Calculated properties

4H-SiC with a nitrided SiO₂ dielectric on its polar faces, interstitial H (charge +1; 1.5 Å into the amorphous SiO2 from the interface at the Si face (0001) of 4H-SiC; nearest its centre are H at 0.0 Å, C at 1.1 Å and H at 1.7 Å) in a stack
functional: PBEsol on HSE06 geometries
remark: atoms' shifts narrowly missed their lab check; one small model of the interface; includes a wider rearrangement of the stack; atoms move off their sites
initial-state C 1s binding-energy shift caused by the defect (one atom 1.1 Å from the defect's centre): -0.35 eV
initial-state Si 2p binding-energy shift caused by the defect (one atom 2.5 Å from the defect's centre, the lower in value of 2 sorts there): 0.29 eV
initial-state Si 2p binding-energy shift caused by the defect (one atom 2.5 Å from the defect's centre, the higher in value of 2 sorts there): 0.58 eV
initial-state O 1s binding-energy shift caused by the defect (one atom 2.5 Å from the defect's centre): 0.31 eV
initial-state C 1s binding-energy shift caused by the defect (one atom 2.8 Å from the defect's centre): 2.42 eV
initial-state Si 2p binding-energy shift caused by the defect (one atom 3.0 Å from the defect's centre): 0.73 eV

the reaction Ni(CH2CHCH2)(CH2CHCH)* → Ni(CH2CHCH2)* + CH2CHCH* on Ni/Si-terminated NiSi(010) (axes b < a < c)
functional: optB88-vdW//rev-vdW-DF2
remark: the same calculation in rev-vdW-DF2 missed its lab check
activation barrier from the adsorbed reactant: 0.65 eV

subsurface interstitial Cl under the Al-terminated NiAl(100) surface, 1.5 Cl atoms/nm², most stable site 2.15 to 4.3 Å deep
functional: rev-vdW-DF2
remark: a host atom moved far off its site; metastable, as a structure with a displaced host atom lies over 1 eV lower
largest displacement of a host atom: 1.39 Å
strain energy of the host lattice: 3.87 eV

hydroxylated monoclinic HfO2(-111), with 2.3 terminal OH and 2.3 bridging OH per nm², O atom (in C7H12NOZr; bonded to H and Zr, and to Hf of the surface) of the adsorbed product of the step O-Zr(C5H5)(NMe2)2* + H2O → O-Zr(C5H5)(NMe2)(OH)* + HNMe2 (earlier: ZrCp(NMe2)3 binds at O-H and loses NMe2 as HNMe2), coverage 0.76 per nm²
functional: PBEsol ΔSCF on r2SCAN+rVV10 geometries
remark: its lab check passed, but had no case like this; the product may have lower forms
core-level O 1s binding energy (from the vacuum level of the adsorbate-free surface, calibrated to one measured line): 537.18 eV
core-level O 1s binding-energy shift (relative to the substrate's own line): 1.83 eV

Mg-doped Σ5 (001) twist grain boundary of fcc Ir, substitutional at Ir site, 1.35 solute atoms/nm²
functional: PBEsol + Landauer transport
remark: the same calculation in r2SCAN missed its lab check on pure metals' clean boundaries; may not be converged
specific resistance added to the clean boundary's: 0.089 fΩ m²
specific resistance: 0.690 fΩ m²
mean electron reflection probability: 58.5 %
Landauer conductance per area: 0.8475 ×10¹⁵ S/m²

thermal ALD of Rh on Rh(111) from Rh(MeCp)(chd), then N2O, doses: 10 Pa for 2 s then 100 Pa for 10 s, with 5 s purges, chd: 1,3-cyclohexadiene
functional: a mean-field microkinetic model on RPBE//rev-vdW-DF2 (worse than guessing on published processes)
remark: this model missed its lab check; the model has no sink for the precursor's carbon, so any that stays limits growth; no growth of Rh; that may be false, as this functional puts deposition too far uphill
net Rh growth per cycle (100 °C): 0.00 atoms/nm²
net Rh growth per cycle (200 °C): 0.00 atoms/nm²
net Rh growth per cycle (300 °C): 0.00 atoms/nm²
net Rh growth per cycle (400 °C): 0.00 atoms/nm²

GaAs (gallium arsenide), Nᵢ, spin magnetic moments of 0 and 1 μB in charge states +1 and 0, respectively, metastable in charge state +1
functional: r2SCAN meta-GGA
remark: one charge would lose its carrier to a band; such barriers missed their lab check, and real ones can be far lower
classical capture barrier from the configuration-coordinate curves (electron capture at charge +1): 2.27 eV
classical capture barrier from the configuration-coordinate curves (hole capture at charge 0): 0.11 eV
Marcus capture barrier (hole capture at charge 0): 0.11 eV

tetragonal TiAlN₂ (titanium aluminum nitride) (space group I4₁/amd, no. 141), Ga hopping between interstitial positions, chemically ordered alloy
functional: r2SCAN meta-GGA
remark: not checked against measurements; a lower, disordered structure isn't counted
migration barrier (along [001]): 0.81 eV
migration barrier (in all three dimensions): 0.84 eV
solution energy at the highest saddle (against bulk Ga): 12.01 eV

the reaction Co(CO)4* → Co(CO)3* + CO* on Co/Si-terminated CoSi(100) precovered with 5.1 CH3 per nm², 1.17 nm² cell
functional: RPBE//rev-vdW-DF2
remark: the barrier may be too low, as DFT didn't follow the whole path; no saddle was found on the path; the clean surface's value is doubtful
energy of the proposed path's top less that on the clean surface, both relative to the gas: 1.16 eV

Pb at the coincidence interface of Cu(111) with β-Si3N4(0001), one solute atom per 0.50 nm², matched at 9:1 surface cells, rotated by 0°, Si3N4 strained by -0.3% and -0.3%
functional: r2SCAN meta-GGA
remark: not checked against measurements; an idealized interface, with no sites tried inside the Si3N4; the conductor would break within itself first; the fracture surfaces are metastable
free-surface segregation energy from a substitutional site in bulk Cu (negative if bound) (solute on the Cu fracture surface): -2.63 eV

hydroxylated α-Al₂O₃(0001), with 5.1 terminal OH and 5.1 bridging OH per nm², reaction O-H* + Si2Cl6 → O-Si(SiCl3)Cl2* + HCl (first ligand exchange; SiCl3 = trichlorosilyl), simulation cell of area 1.37 nm²
functional: RPBE//r2SCAN+rVV10
remark: not checked against measurements
adsorption energy before reaction (negative if bound): 0.82 eV
reaction energy (from the separated reactants to the separated products): -0.07 eV
reaction energy (from the separated reactants to the separated products, at the best site found): -0.03 eV
reaction energy (from the separated reactants to the adsorbed products, before desorption): 0.47 eV
desorption energy of the gaseous product: -0.54 eV

zircon (ZrSiO₄), V_Si–Hᵢ complex, charge -3, atom: Zr with 8 O at 1.92 to 2.38 Å, 3.5 Å from the defect
functional: HSE06 ΔSCF on r2SCAN geometries
remark: such values missed their lab check, which had only other elements
core-level Zr 3d binding-energy shift (relative to the perfect crystal): -1.59 eV

α-cristobalite SiO2(101) with 4.9 single silanols per nm², band of the Si-O stretch of OH bonded to Hf and Si (one mode per cell) at the reacting site after the step O-H* + HfBr4 → O-HfBr3* + HBr, 1.6 nm² cell
functional: rev-vdW-DF2
remark: the product may have lower forms
mean length of the stretching bonds: 1.689 Å

tetragonal intermetallic TaAl₃ (space group I4/mmm, no. 139), D0₂₂ structure, equibiaxial tensile loading of the (001) plane, plane normal stress-free
functional: r2SCAN meta-GGA
mean in-plane true stress (at 12% biaxial strain): 22.5 GPa
mean in-plane true stress (at 14% biaxial strain): 23.3 GPa
mean in-plane true stress (at 15% biaxial strain): 22.8 GPa
mean in-plane true stress (at 16% biaxial strain): 22.1 GPa

baddeleyite (ZrO₂), Cl_O–V_O complex, charge 0, spin 1/2, on the O site with 3 Zr at a mean 2.09 Å and the O site with 3 Zr at a mean 2.09 Å, about C1 symmetry, nucleus: Zr with 6 O at 2.03 to 2.32 Å and 1 Cl at 2.47 Å, 4.59 Å from the atom with the most spin
functional: r2SCAN on HSE06 geometries
remark: not checked against measurements
quadrupole coupling eQVzz/h of ⁹¹Zr: -30.8 MHz

the gas-phase ion-pair formation e⁻ + NMe3 → NMe2⁺ (rearranged) + CH3⁻ + e⁻, parent molecule: trimethylamine
functional: ωB97M-V//ωB97X-D3(BJ)
remark: not checked against measurements
thermochemical threshold energy at 0 K: 8.99 eV

beta-Ga₂O₃ (space group C2/m, no. 12), Pd_Ga, charge -1, spin 1, on the Ga site with 6 O at a mean 2.00 Å, about Cs symmetry, nucleus: O with 3 Ga at 1.84 to 2.03 Å and 1 Pd at 2.17 Å, 2.17 Å from the atom with the most spin, mean of 3 alike
functional: r2SCAN on HSE06 geometries
remark: in a test radical the isotropic part was over 25% off the all-electron value
isotropic ¹⁷O hyperfine coupling a: -33.9 MHz
axial ¹⁷O hyperfine coupling b (A∥ = a + 2b): -7.91 MHz

Cu(111) + 18.2 Br/nm² (adsorbed on the bare surface), cell area 0.66 nm²
functional: r2SCAN+rVV10
remark: a lower structure may exist; a rebuilt layer, which a real surface needn't reach
number of broken back bonds in the cell: 38

protolysis VOCl₃ + (CH₃)₃CNH₂ → VO((CH₃)₃CNH)Cl₂ + HCl (gas phase)
functional: ωB97M-V//ωB97X-D3(BJ)
remark: this method missed its lab check on activation energies
activation enthalpy at 298 K (from separated reactants, singlet path): 44.8 kJ/mol

indium gallium oxide (amorphous, 2 In per 1 Ga), O atom (bonded to 3 In; 3.47 Å from the defect) at an O vacancy (charge +2; the missing O was bonded to 4 In; nearest metals In at 2.1 Å, In at 2.2 Å, In at 2.4 Å, In at 2.7 Å and In at 3.2 Å)
functional: r2SCAN meta-GGA
remark: such values missed their lab check; a learned potential made the glass
quadrupole coupling C_Q of ¹⁷O: 4.41 MHz
field-gradient asymmetry η: 0.61

splitting of surface-bound Ta(CH₃)(NH)Cl into surface-bound Ta(CH₃)Cl and NH on the nitrogen-terminated (101̄1) face of the epsilon phase of TaN
functional: optB88-vdW//rev-vdW-DF2
remark: this method puts whole depositions too far uphill
reaction energy (each species adsorbed separately): 0.48 eV

otherwise bare Si(001)-2×1 with a single-atomic-layer Ge termination, reaction PHC(CH3)3* → PH* + H* + CH2C(CH3)2(g) (β-hydride elimination; the group's β H atom goes to a surface Ge atom that is two bonds from its site) at the two atoms of one dimer (Ge-PHC(CH3)3 and Ge-H), surface supercell of 2.36 nm²
functional: transition-state theory on HSE06-D3(BJ)//r2SCAN+rVV10
remark: not checked against measurements
log10 of the rate constant of crossing the barrier in s⁻¹ (400 °C): -4.6
log10 of the rate constant of crossing the barrier in s⁻¹ (600 °C): -0.5
log10 of the rate constant of crossing the barrier in s⁻¹ (800 °C): 2.1
log10 of the rate constant of crossing the barrier in s⁻¹ (1000 °C): 3.9

O-enriched TiN(001)/monoclinic ZrO₂(010)/TiN(001) heterostructure (O excess of 5.5 nm⁻²), added Cl atom (bonded to 5 Ti at 2.45 to 2.50 Å; in the electrode's outer plane) at Cl on N's site (in the electrode's outer plane) in a stack
functional: r2SCAN ΔSCF
remark: atoms' shifts narrowly missed their lab check; one small model of the interface; the oxide's binding energies are probably too high
core-level Cl 2p3/2 binding energy (from the Fermi level, calibrated to one measured line): 200.31 eV

fifth transition state in the aqueous cleavage of the Si-C bond of SiF3-CH2SiH3 (a cluster model of SiC or SiCO) by NH2O⁻, 3 further explicit waters, etchant at 1 mol/L, associative path; at this point: Si-C breaks and H transfer
functional: B3LYP-D4/C-PCM
Si-C distance (bond to the leaving group): 2.511 Å
magnitude of the imaginary frequency: 817 cm-1

clean Si(001)-2×1, band of the Sb-H stretch of SbH2 bonded to Si (the lower in wavenumber of 2 such; one mode per cell) at the reacting site after the step SbH3(g) → SbH2* + H* (at the two atoms of one dimer (bare Si and bare Si)), 2.4 nm² cell
functional: r2SCAN+rVV10
remark: not checked against measurements; the product may have lower forms
infrared intensity (per cell, field normal to the surface): 2.2 km/mol

vacancy-compensated Gd-doped Pca2₁ Hf₀.₅Zr₀.₅O₂, Gd on 6.25% of cation sites and vacancies on 1.56% of O sites, (001) epitaxial film, biaxial strain of +2%, alloy modelled by one Hf₁₅Zr₁₅Gd₂O₆₃ SQS, spatially uniform switching where the spacer layers turn polar and the polar layers turn into spacers
functional: HSE06 on r2SCAN+rVV10 geometries
remark: 4f levels left out
theoretical band gap (at the transition state): 4.87 eV

free-standing (100) film of body-centred-tetragonal AlN, space group P42/mnm, 6 cation layers thick, indices based on a 5.3 × 5.3 × 3.1 Å unit cell, 2×1 supercell, coverage of 2 HF per 33 Å² on each side
functional: r2SCAN+rVV10
remark: not checked against measurements
mean bond length of F bound to 1 cation (at the surface): 1.66 Å
mean Bader charge of F bound to 1 cation (at the surface): -0.86 e
mean bond length of N bound to 4 cations (at the surface): 1.88 Å
mean Bader charge of N bound to 4 cations (at the surface): -2.40 e
mean bond length of NH bound to 3 cations (at the surface): 1.90 Å
mean Bader charge of NH bound to 3 cations (at the surface): -1.60 e

amorphous InGaZnO4 with 6.9 OH per nm², band of the bend of OH bonded to Ga (the higher in wavenumber of 2 such; one mode per cell) at the reacting site before the step O-H* + SiMe3(NMe2) → O-SiMe3* + HNMe2, 1.2 nm² cell
functional: r2SCAN+rVV10
remark: not checked against measurements; one small patch, and a learned potential made the glass
infrared intensity (per cell, field normal to the surface): 19 km/mol

gas-phase ligand exchange Ir(acac)3 + AlH3 → IrH(acac)2 + AlH2(acac), acac: acetylacetonate
functional: PBE0-D3(BJ)//ωB97X-D3(BJ)
remark: not checked against measurements; part of the path wasn't followed, so the barrier may be higher; a far lower saddle may exist
activation enthalpy at 298 K (from separated reactants, singlet path): -59.7 kJ/mol

rupture of the silicon–carbon bond of the low-k organosilicate model compound Si(OH)₃-CH₃ by HF in an aqueous medium, plus 6 explicit H2O, etchant conc. 1 M, proceeding associatively
functional: LC-ωPBE-D3(BJ)/SMD//B3LYP-D4
remark: this method missed its lab check; the change with temperature is unreliable
log10 of the Eyring rate per bond in s⁻¹ (80 °C, 1 mol/L of etchant): -14.5

(Al, Mo) co-doped monoclinic Hf₀.₅Zr₀.₅O₂ (P21/c) with 12.5% Al and 6.25% Mo on the cation sites, no applied stress, one SQS realization with cell contents Hf₁₃Zr₁₃Al₄Mo₂O₆₄
functional: r2SCAN meta-GGA
remark: not checked against measurements
energy relative to the polar Pca21 phase: -61.3 meV per formula unit

clean rutile TiO₂(110), ordered monolayer of the amine C18H39N (R-NH2 → RNH2*, R = octadecyl), molecular coverage 3.49 nm⁻², 2 per periodic cell
functional: optB88-vdW on rev-vdW-DF2 geometries
remark: this kind of calculation missed its lab check; sensitive to the slab's thickness; such changes were mostly too negative
change in work function on coating (the step in the vacuum level, with no band bending): -2.14 eV